{"formula": "monoclinic In3Ga2Al3P3N5", "sg": "Cm, No. 8", "xc": "PBEsol", "mixing enthalpy with respect to Cm In3Ga2Al3P8 and Cm In3Ga2Al3N8 [meV per atom]": 207.2}